Simulation summary

Formula & Case & Functional & Remark & log10 of the rate in s⁻¹ per unoccupied site for gas-phase reactant at 1 Torr crossing the barrier at 300 °C & log10 of the rate in s⁻¹ per unoccupied site for gas-phase reactant at 1 Torr crossing the barrier at 400 °C & log10 of the rate in s⁻¹ per unoccupied site for gas-phase reactant at 1 Torr crossing the barrier at 500 °C & log10 of the rate coefficient in s⁻¹ for crossing the barrier out of the adsorbed state at 300 °C & log10 of the rate coefficient in s⁻¹ for crossing the barrier out of the adsorbed state at 400 °C & log10 of the rate coefficient in s⁻¹ for crossing the barrier out of the adsorbed state at 500 °C \\
\hline
otherwise H-covered Ge(001)-2×1 & reaction GeH3CH3(g) → GeH2CH3* + H* (dissociative adsorption) at the two atoms of one dimer (bare Ge and bare Ge), 2.56 nm² cell & transition-state theory on rev-vdW-DF2//r2SCAN+rVV10 & r2SCAN+rVV10 missed its lab check on barriers & -0.5 & -0.2 & 0.1 & 6.6 & 7.5 & 8.1 \\